First-principles data

WRu2Ni in P4/mmm, Au substituting for Ni, 1 in 8
functional: PBEsol
density of states within about 0.4 eV of the Fermi level: 0.728 states/eV per atom

hexagonal Ti3Sn, Ag incorporated on the Sn sublattice, dopant: Ag, 8.33%
functional: r2SCAN+D3(BJ)
remark: doubtful: the average over energy may be far from the value at the Fermi level itself, and can even change the other way
density of states within about 0.4 eV of the Fermi level: 1.051 states/eV per atom

Cu3Au-type Pt3Sn
functional: r2SCAN-L
density of states within about 0.4 eV of the Fermi level: 0.335 states/eV per atom

Ta2GaC MAX phase in P63/mmc, Pb substituting for Ta, 1 in 16
functional: PBEsol
density of states within about 0.4 eV of the Fermi level: 0.377 states/eV per atom

CoPt3Ni2Si6 in P4mm, Al incorporated on the Ni sublattice (site 1 of 2), 1 of 8 replaced
functional: PBEsol
density of states within about 0.4 eV of the Fermi level: 0.351 states/eV per atom

AgSn4Sb5 in I4/mmm, Ge substituting for Sn (site 2 of 2), 1 in 20
functional: HSEsol
remark: doubtful: the cells may differ in a second way, such as a distortion that only some of them made, so their differences needn't come from the stated change
density of states within about 0.4 eV of the Fermi level: 0.395 states/eV per atom

BaNi2Ge in R-3m
functional: HSE06
density of states within about 0.4 eV of the Fermi level: 0.507 states/eV per atom

TiFe4Zn in F-43m, Ga incorporated on the Zn sublattice, 1 of 4 replaced
functional: optB86b-vdW
remark: doubtful
density of states within about 0.4 eV of the Fermi level: 0.809 states/eV per atom
spin polarisation near the Fermi level: -5.61 %
net spin moment of the cell: 23.62 μB
largest spin moment on one atom: 1.707 μB

ZrRh2Cu in Fm-3m
functional: HSE03
density of states within about 0.4 eV of the Fermi level: 0.487 states/eV per atom

Ca2CuGa3Al4 in C222, Ge incorporated on the Ga sublattice (5-fold site), 1 of 9 replaced
functional: HSE06
density of states within about 0.4 eV of the Fermi level: 0.228 states/eV per atom

YbRh2Si2 in I4/mmm
functional: HSE06
density of states within about 0.4 eV of the Fermi level: 0.289 states/eV per atom

La8As3PS4 in R-3m, neutral As-on-S antisite (site 2 of 2), 32-atom cell
functional: r2SCAN
density of states within about 0.4 eV of the Fermi level: 0.356 states/eV per atom

PtAu2Cu3 in C2/m, neutral Cu vacancy (next to 6 Au, 4 Cu and 2 Pt), 36-atom cell
functional: PBEsol
density of states within about 0.4 eV of the Fermi level: 0.330 states/eV per atom

In3AlN3P in P3m1
functional: PBEsol
density of states within about 0.4 eV of the Fermi level: 0.094 states/eV per atom

Sc4GaN3 in P63/mmc
functional: r2SCAN
density of states within about 0.4 eV of the Fermi level: 0.214 states/eV per atom

ordered LaNiGe0.5Si0.5 in P4mm, neutral Ni monovacancy, 24-atom simulation cell
functional: HSE06
density of states within about 0.4 eV of the Fermi level: 0.589 states/eV per atom